Calculated properties

NbMoSe3Te, sheet by r²SCAN (remark: doubtful) → workfunction 5.60 eV
BiGaSe₂Te, 2D slab by GGA-PBE → workfunction 5.49 eV
palladium dibromide, 2D slab by GGA-PBEsol → workfunction 5.33 eV
VSnSe3S, sheet, +1.6% biaxial strain in its plane by GGA-PBE → workfunction 5.50 eV
VMoS₄, 2D slab by optB86b-vdW → workfunction 6.09 eV
VSnSe₄, 2D slab, +0.8% biaxial strain in its plane by GGA-PBEsol → workfunction 5.47 eV
CuMgAsBr, 2D slab by PBEsol+SOC (remark: doubtful) → workfunction 5.40 eV
tungsten(IV) selenide, 2D slab by GGA-PBEsol → workfunction 4.90 eV